Simulation summary

Formula & Symmetry & Case & Method & Remark & Result \\
\hline
C$_{40}$H$_{24}$S$_{2}$ & P$\bar{1}$ & under 1 GPa & SCC-DFTB+LJ (tight binding) & doubtful & hole mass (harmonic mean over directions) 4.627 m_e \\
TiRuFeAl & F$\bar{4}$3m & - & GGA-PBEsol & - & bulk modulus 208 GPa \\
Sr2Ag2PSb & P-6m2 & at 0.5 GPa & HSE12 & doubtful & computed band gap 0.5 eV \\
Y$_{4}$AlS$_{3}$ & I4/mmm & - & vdW-DF3-opt1 & - & formation energy -1.8 eV/atom \\
Pb$_{6}$S$_{5}$Se & C2/m & uniaxially strained by +1.6% along [100] & HSE & - & lattice constant a 7.464 Å; lattice constant b 12.70 Å; lattice constant c 7.308 Å; density 7.545 g/cm³; mean distance to the nearest neighbour 2.981 Å; shortest distance from Se to its first shell of neighbours 3.049 Å \\
MgZnGeO4 & Cm & - & MACE-MPA-0+D3(BJ) (machine-learned potential) & - & volume 11 Å³/atom \\
WCl$_{3}$Br & C2/m & under 1 GPa & HSE06+D3 & - & computed smallest direct gap 1.337 eV \\
C$_{26}$H$_{12}$Te$_{8}$ & P$\bar{1}$ & - & rVV10 & - & density 3.044 g/cm³; mean distance to the nearest neighbour 1.356 Å; lattice constant a 6.540 Å; lattice constant b 13.49 Å; lattice constant c 17.30 Å; mean distance from the Te site to its 2 nearest neighbours 2.105 Å \\
Hf$_{3}$Ru$_{4}$N$_{7}$ & C2/m & - & r²SCAN & doubtful: two programs disagree under PBEsol & formation energy -0.6 eV/atom \\
C4H12Br6O4Ta2 & P-1 & -4.5% biaxial strain in the (001) plane, other dimensions held & HSE06+D3 & - & computed smallest direct gap 3.631 eV; energy relative to the unstrained cell 6.868 meV/atom; mean in-plane stress, positive in tension -1.583 GPa \\
Co3RuNi4Si4 & P-1 & -1% biaxial strain in the (100) plane & HSE & - & computed band gap 0.0 eV \\
C$_{14}$H$_{8}$S$_{2}$ & P2$_{1}$/c & under 2 GPa & MGGAC & - & electron effective mass 1.79 m_e \\
HgHfN$_{2}$ & P3m1 & - & r2SCAN+D3(BJ)-ATM & - & electron effective mass 0.14 m_e \\
W$_{2}$MoS$_{2}$Se$_{2}$Te$_{2}$ & P3m1 & - & LDA & - & median energy of the optical transitions 3.643 eV \\
monoclinic CBr$_{4}$ & - & under 4 GPa & vdW-DF2 & - & hole mass (harmonic mean over directions) 3.523 m_e \\
Al2HfVN4 & R3m & - & PBEsol+DMFT & - & largest lasting moment of a d shell in the paramagnet 0.491 μB; largest instantaneous moment of a d shell 1.815 μB; mass enhancement of the quasiparticles 1.569 \\